First-principles data

Ti2WB6 in R-3m, #166 was studied in PBEsol+DMFT, where its largest screened d-shell local moment in the paramagnetic phase equals 0.076 μ_B, its highest instantaneous on-site magnetic moment of the d electrons equals 1.555 μ_B and its effective mass enhancement equals 1.064.
Y2RuNiZn in Imm2, #44 (-1% (001) biaxial strain) was studied in PBEsol+DMFT, where its largest screened d-shell local moment in the paramagnetic phase equals 0.069 μ_B, its highest instantaneous on-site magnetic moment of the d electrons equals 1.443 μ_B and its effective mass enhancement equals 1.121.
Within PBEsol+DMFT, CrAu5 in Cmmm, #65 is found to have a largest screened d-shell local moment in the paramagnetic phase of 4.474 μ_B and a highest instantaneous on-site magnetic moment of the d electrons of 4.537 μ_B.
Ni9Fe2Sn in Immm, #71 was studied in PBEsol+DMFT, where its largest screened d-shell local moment in the paramagnetic phase equals 2.427 μ_B and its highest instantaneous on-site magnetic moment of the d electrons equals 2.689 μ_B.
PdPt2Sb2 in R-3m, #166 was studied in PBEsol+DMFT, where its largest screened d-shell local moment in the paramagnetic phase equals 0.024 μ_B, its highest instantaneous on-site magnetic moment of the d electrons equals 0.709 μ_B and its effective mass enhancement equals 1.006.
Within PBEsol+DMFT, CoPdNi4 in P2/m, #10 is found to have a largest screened d-shell local moment in the paramagnetic phase of 1.653 μ_B and a highest instantaneous on-site magnetic moment of the d electrons of 1.889 μ_B.
ilmenite-type LiNbO3 in R-3 was studied in PBEsol+DMFT, where its largest screened d-shell local moment in the paramagnetic phase equals 0.027 μ_B and its highest instantaneous on-site magnetic moment of the d electrons equals 1.367 μ_B.
ordered Zr0.75Ti0.25O2 in P-43m, #215 was studied in PBEsol+DMFT, where its largest screened d-shell local moment in the paramagnetic phase equals 0.040 μ_B and its highest instantaneous on-site magnetic moment of the d electrons equals 1.179 μ_B.
Within PBEsol+DMFT, MnFePtNi3 in P4mm is found to have a largest screened d-shell local moment in the paramagnetic phase of 3.361 μ_B and a highest instantaneous on-site magnetic moment of the d electrons of 3.555 μ_B.
Within PBEsol+DMFT, Cr3N in P6322 is found to have a largest screened d-shell local moment in the paramagnetic phase of 0.345 μ_B, a highest instantaneous on-site magnetic moment of the d electrons of 2.061 μ_B and an effective mass enhancement of 1.479.
Within PBEsol+DMFT, LuCo2Ge2 in I4/mmm, #139 (-3% strain applied along the [001] axis) is found to have a largest screened d-shell local moment in the paramagnetic phase of 0.230 μ_B, a highest instantaneous on-site magnetic moment of the d electrons of 1.398 μ_B and an effective mass enhancement of 1.376.
Within PBEsol+DMFT, MnPtNi2 in C2/m, #12 is found to have a largest screened d-shell local moment in the paramagnetic phase of 3.679 μ_B and a highest instantaneous on-site magnetic moment of the d electrons of 3.820 μ_B.
NiGe2 (nickel digermanide) in Pnnm, #58 was studied in PBEsol+DMFT, where its largest screened d-shell local moment in the paramagnetic phase equals 0.036 μ_B, its highest instantaneous on-site magnetic moment of the d electrons equals 0.995 μ_B and its effective mass enhancement equals 1.097.
CuCoZnGa in F-43m, #216 was studied in PBEsol+DMFT, where its largest screened d-shell local moment in the paramagnetic phase equals 0.385 μ_B, its highest instantaneous on-site magnetic moment of the d electrons equals 1.386 μ_B and its effective mass enhancement equals 1.585.
hexagonal dicobalt germanide in P6_3/mmc, #194 was studied in PBEsol+DMFT, where its largest screened d-shell local moment in the paramagnetic phase equals 0.413 μ_B, its highest instantaneous on-site magnetic moment of the d electrons equals 1.464 μ_B and its effective mass enhancement equals 1.627.
Within PBEsol+DMFT, ordered LaZr0.5Ti0.5Ge in Immm, #71 is found to have a largest screened d-shell local moment in the paramagnetic phase of 0.523 μ_B, a highest instantaneous on-site magnetic moment of the d electrons of 1.685 μ_B and an effective mass enhancement of 1.146.